Q: What does G0W0 from r2SCAN, with spin-orbit coupling where it matters, at 300 K give for Ga2GeTe in I-42d (start: r²SCAN, carriers: holes)?
A: The DOS mass of holes mdh from G0W0 quasiparticle bands is 0.29 m0.